DFT results

| Crystal | Symmetry | Case | Theory | Remark | Result |
|---|---|---|---|---|---|
| Pca2_1 HfO₂:W with 12.5% W and 6.25% charge-compensating vacancies, both on the cation sublattice | - | fully relaxed, single Hf₂₆W₄O₆₄ SQS | r²SCAN+rVV10 | - | average Bader charge of W 3.09 e; average Bader charge of Hf 2.73 e; average Bader charge of O -1.30 e |
| pristine Mo(110) | - | reaction Mo(CO)6 → Mo(CO)5* + CO* at a full inhibitor layer of isopropanol (bound by iPrOH → C3H7O* + ½ H2; 3.9 per nm²), less one molecule per cell,, supercell area 1.54 nm², p_gas = 10 Pa | transition-state theory on r²SCAN+rVV10 | not checked against measurements; from a constrained structure, not a true saddle; the inhibitors move aside, over an unknown barrier; with estimated vibrations | log k_b (base 10, backward reaction, s⁻¹) at 250 °C 11.4; log10 of the probability of reaction per gas-surface collision at 250 °C 0.0 |
| gallium nitride | - | As–H defect pair (As_N–Hᵢ), charge state -1, Cs symmetry | RPBE at r²SCAN's lattice | - | minimum H-Ga bond distance at the defect site 1.627 Å |
| CuAu-I ordered In₀.₅Ga₀.₅As | - | Al interstitial migration, an ordered alloy, path: the lowest for long-range travel within one plane, charge +3 | DFT (PBEsol) | not checked against measurements | lowest principal value of the migration dipole tensor, P_saddle − ⟨P_ground⟩ with the ground state averaged over its orientations (positive when it dilates the lattice) -3.3 eV; middle eigenvalue of ΔP = P_saddle − ⟨P_ground state⟩, with ⟨ ⟩ the average over orientations (positive for lattice expansion) -2.8 eV; largest principal value of the saddle-point elastic dipole tensor relative to the orientationally averaged ground-state dipole tensor (positive for lattice expansion) -2.2 eV |
| ruthenium monosilicide | Pm-3m, no. 221 | H trapped at a vacancy of Si | r2SCAN meta-GGA | not checked against measurements | log10 of the vacancy concentration per host atom required to trap 50% of the H at 100 °C -17.7; log10 of the vacancy concentration per host atom required to trap 50% of the H at 400 °C -10.1; log10 of the vacancy concentration per host atom required to trap 50% of the H at 800 °C -6.6 |
| niobium | Im-3m, no. 229 | Si diffusion by exchange with a vacancy, on the Nb sublattice, in a pair with one Nb vacancy | r2SCAN meta-GGA | - | Bader atomic charge of silicon in the transition-state configuration -0.98 e; Si magnetic moment at the saddle point 0.0 μ_B; relaxation volume at the saddle point -11.4 Å3; minimum Si-Nb distance at the transition state 2.72 Å |
| GaN (space group P6_3mc) doped with 6.1×10²⁰ cm⁻³ of S replacing 1.39% of the N atoms | - | non-SOC calculation, ordered array of neutral impurities, host at its undoped r2SCAN lattice constants | TASK on r²SCAN geometries | the same calculation in HSE06 missed its lab check | optical effective mass for E ∥ c (pure host, rigid bands, equal electron count) 0.333 mₑ; optical effective mass normal to c of the undoped host at the same electron density in the rigid-band approximation 0.379 mₑ |
| HfZrO4 | Pc | Al on Hf's site next to a vacancy of O, polar orthorhombic phase, Hf and Zr in alternate (001) planes, charge -1, on the O site with 2 Hf at 2.13 to 2.25 Å and 2 Zr at 2.13 to 2.26 Å | r2SCAN meta-GGA | the vacancy's electrons may be shared out unevenly | Bader charge of one Zr atom 3.0 Å from the defect center 2.29 e; Bader charge of one O atom 3.0 Å from the defect center -1.41 e; Bader charge of one O atom 3.1 Å from the defect center -1.33 e; Bader charge of one O atom 3.3 Å from the defect center -1.36 e; Bader charge of one O atom 3.7 Å from the defect center -1.35 e; Bader charge of one O atom 4.3 Å from the defect center -1.32 e |